Calculated properties

- BaSWO6 (P3): PBEsol elastic modulus C13 36.84 GPa, elastic modulus C33 51.30 GPa, elastic modulus C44 23.51 GPa, Hill-averaged Poisson ratio 0.393, longitudinal wave speed cL in a polycrystal 3.384 km s⁻¹, polycrystalline transverse sound velocity 1.422 km s⁻¹
- Al3 In2 P5 (I-4m2, #119): LDA (remark: doubtful) me* 0.33 m_e
- ScSnTe (P4/nmm), at 2 GPa: r2SCAN volume change -2.968 %
- CsVCl6 (F-43m): r2SCAN (remark: doubtful) hole effective mass mh* harmonically averaged over directions 2.316 m_e
- Ba2 Ca1 Nb1 Se6 (C2/m, #12): PBEsol B0 47 GPa
- Sb2 Sn2 Ti1 Zr1 (P4mm, #99): LDA (VWN) N(E) within ~0.2 eV of EF 0.499 states/eV per atom
- Al5 As2 P2 Sb1 (C2, #5): r2SCAN+D4 (remark: doubtful) me* 0.32 m_e
- Hf3 P4 Ta1 (P3m1, #156): r2SCAN average volume per atom 17.5 Å³/atom
- C1 Ge3 Si2 Sn2 (Amm2, #38), -1.5% strain applied along the [001] axis: PBEsol strain-induced change in total energy 0.921 meV atom⁻¹, uniaxial stress (tension positive) -1.015 GPa
- B1 C1 Mn4 (I422, #97): PBEsol+DMFT maximum long-time d-shell magnetic moment in the paramagnetic phase 0.462 μB, maximum short-time (τ = 0) d-shell moment 2.000 μB, m*/m_band 1.562
- 1T-TiTe2 (P-3m1, #164): r2SCAN N(E) within ~0.2 eV of EF 0.423 states/eV per atom, average Fermi velocity 4.001 10⁵ m/s
- Fe3 Pt6 Sc2 Zr1 (C2/m, #12): PET-OMat-S (machine-learned potential) G_VRH 72.70 GPa, E_VRH 185.7 GPa, highest Γ-point phonon frequency of the simulation cell 257.7 cm⁻¹, ΔE_mix vs. P4/mmm ScFePt2 and P4/mmm ZrFePt2 -0.025 meV atom⁻¹, Hill-averaged Poisson ratio 0.277, longitudinal wave speed cL in a polycrystal 4.172 km s⁻¹
- Cs2 Mg1 Pb1 Se4 (I-42m, #121), lattice fixed to that of Cs2MgPbTe4: HSE06 (remark: without LO-TO splitting) ω_max(Γ) 232 cm⁻¹
- Ga1 Pt1 Sc1 (P-62m, #189): LDA N(E) within ~0.2 eV of EF 0.656 states/eV per atom
- Sc6AlGaSi4 (C2/m): r2SCAN+D3(BJ)-ATM average volume per atom 18.4 Å³/atom
- Ag1 Ni2 Pd1 Sn2 (Cmmm, #65), +1.6% isotropic strain within the (100) plane: r2SCAN+SOC average volume per atom 18.1 Å³/atom